Nb (columbium) (No. 229), interstitial N atom, 108-site supercell by DFT-r2SCAN -> maximum principal value of the elastic dipole P_ij 12.3 eV